DFT results

In experiments on Na3Sb (P63/mmc), the formation enthalpy is -47.2 kcal/mol (Na3Bi type, 298 K). Within r2SCANh, hexagonal Na3Sb (space group P63/mmc) is found to have an energy of formation of -0.6 eV/atom.

Within DFT (PBEsol), Ca5Si3 (space group I4/mcm) is found to have a shear modulus of 29 GPa and a Young's modulus of 71 GPa.

layered perovskite Ca3Ti2O7 was studied in r2SCAN for the defects, against the other code's G0W0 band edges, where its p-type doping limit above G0W0's valence-band top equals 1.72 eV and its n-type doping limit below G0W0's conduction-band bottom equals -0.67 eV.

Within r2SCAN meta-GGA, the (010) surface of Nb5Mo (space group C2/m) is found to have an adsorption energy of whole N2 in r2SCAN of -3.04 eV.

Sr4SnO6 (space group R-3c) was studied in the study of doping limits (r2SCAN, against HSE06's band edges), where its n-type doping limit below the conduction-band bottom equals 1.10 eV and its p-type doping limit above the valence-band top equals 1.26 eV.

The (10-1) surface of Pd5Se4 (space group P21/c) was studied in r2SCAN+rVV10, where its surface energy equals 1.0 J/m2.

Within r2SCAN meta-GGA, the (101) surface of AgZn2InO4 (space group I-42m) is found to have a surface energy of 0.9 J/m2.

Within r2SCAN meta-GGA, the (-111) surface of Pt13B2 (space group P-1) is found to have a surface energy of 1.6 J/m2.

Within r2SCAN+rVV10, Mg2CdS3 (space group Cc) is found to have a density-of-states mass of the electrons of 0.26 mₑ, a density-of-states mass of the holes of 3.41 mₑ, an electrons' least distance to the next band, among the states near their edge of 1.46 eV, an electron mass in the lightest direction of 0.26 mₑ, an electron mass in the heaviest direction of 0.27 mₑ and a distance from the electrons' edge to the other spin's of 0.00 eV.

Within r2SCAN+rVV10, Mg2Al2S5 (space group P-3m1) is found to have a volume of 20 Å³/atom.

Within r2SCAN+rVV10, the (112) surface of CuAu-ordered InGaSb2 (space group P-4m2) is found to have a surface energy of 0.6 J/m2.

The (101) surface of Zn2SiSe4 (space group I-42m) was studied in r2SCAN+rVV10, where its ionization energy equals 6.0 eV.